First-principles data

formula & symmetry & theory & remark & formation energy [eV atom⁻¹] \\
\hline
W₄Fe & I4/m & r2SCAN+rVV10 & doubtful: it includes the strain energy of another functional's geometry & 0.16 \\
BeCd₃Se₂Te₂ & Pmm2 & r2SCAN & - & -0.59 \\